Simulation summary

rev-vdW-DF2 run on AgPbI3 (#36), 2D sheet, 2-layer finished: hole effective mass (harmonic mean over directions) = 1.427 mₑ
hybrid DFT (HSE06) run on K2MnHgCl6 (P-1) (remark: not the ground state; doubtful) finished: hole effective mass (harmonic mean over directions) = 0.811 mₑ
SCAN+rVV10 run on InGaS2Se (Cmc21) finished: hole effective mass (harmonic mean over directions) = 0.902 mₑ
hybrid DFT (HSE06) run on CsRbAg2S6 (#5) finished: hole effective mass (harmonic mean over directions) = 3.096 mₑ, formation energy referenced to the C2/c phases of CsAgS3 and RbAgS3 = 1.560 meV/atom
DFT (PBEsol) run on Cd4ZnSeTe4 (Cm) finished: hole effective mass (harmonic mean over directions) = 0.147 mₑ, Voigt–Reuss–Hill shear modulus = 15.92 GPa, E_Hill = 42.68 GPa, Poisson's ratio (Voigt–Reuss–Hill average) = 0.341, isotropic aggregate V_P = 3.364 km s⁻¹
DFT (LDA) run on AgSnInSe3 (Cmcm) finished: hole effective mass (harmonic mean over directions) = 0.352 mₑ
r2SCAN+D3(BJ) run on CsRbBr2F2 (#107) finished: hole effective mass (harmonic mean over directions) = 2.424 mₑ
BLYP run on ZnAg2SiS4 (#42) (remark: doubtful) finished: hole effective mass (harmonic mean over directions) = 1.054 mₑ
DFT (r2SCAN) run on In4Ga2SbP5 (C2) finished: hole effective mass (harmonic mean over directions) = 0.154 mₑ, formation energy referenced to the P-4m2 phases of In2GaP3 and In2GaSb3 = 31.82 meV/atom
SCAN run on NaRhSe2 (#166) finished: hole effective mass (harmonic mean over directions) = 1.673 mₑ
DFT (PBEsol) run on CaYAgTe3 (#63) finished: hole effective mass (harmonic mean over directions) = 0.367 mₑ, Γ-point frequency of the computational cell's topmost phonon branch = 177.8 cm^-1
DFT (PBEsol) run on Na3LuCl6 (#148) finished: hole effective mass (harmonic mean over directions) = 1.109 mₑ, Voigt–Reuss–Hill shear modulus = 9.94 GPa, E_Hill = 26.02 GPa, C11 = 32.50 GPa, C12 = 15.32 GPa
WC run on LiMnCl3 (R-3) (remark: doubtful) finished: hole effective mass (harmonic mean over directions) = 2.516 mₑ
DFT (PBEsol) run on InTiF5 (#44) finished: hole effective mass (harmonic mean over directions) = 0.896 mₑ, Voigt–Reuss–Hill shear modulus = 6.22 GPa, E_Hill = 17.45 GPa, Poisson's ratio (Voigt–Reuss–Hill average) = 0.402, isotropic aggregate V_P = 3.432 km s⁻¹
DFT (LDA) run on MgCu2SiSe3Te (#8) finished: hole effective mass (harmonic mean over directions) = 0.281 mₑ
DFT (r2SCAN) run on Rb3K2CuAsP (R3m) (remark: doubtful) finished: hole effective mass (harmonic mean over directions) = 1.488 mₑ
DFT (r2SCAN) run on Cs2Rb2Na4SeS3 (I4mm) finished: hole effective mass (harmonic mean over directions) = 1.302 mₑ, formation energy referenced to the P4mm phases of CsRbNa2S2 and CsRbNa2Se2 = 1.810 meV/atom
WC run on CaZnSe2 (#65) (remark: doubtful) finished: hole effective mass (harmonic mean over directions) = 1.701 mₑ
HISS run on SrCaNCl (#160) (remark: doubtful) finished: hole effective mass (harmonic mean over directions) = 2.796 mₑ
GAM run on InGaSe3 (#11), 2D sheet, 2-layer finished: hole effective mass (harmonic mean over directions) = 0.461 mₑ
DFT (LDA) run on CaTlTeI (#160) finished: hole effective mass (harmonic mean over directions) = 0.455 mₑ, Voigt–Reuss–Hill shear modulus = 12.42 GPa, E_Hill = 32.29 GPa, C11 = 40.52 GPa, C12 = 18.76 GPa
r2SCAN+D3(BJ) run on ZrS2 (#166), 2D sheet, 3-layer finished: hole effective mass (harmonic mean over directions) = 0.298 mₑ
HSE06+D3(BJ) run on W2S3Te (#12), 2D sheet, layer number N = 1 (remark: doubtful) finished: hole effective mass (harmonic mean over directions) = 0.436 mₑ
DFT (PBEsol) run on KAg2VO4 (I-42m) finished: hole effective mass (harmonic mean over directions) = 0.963 mₑ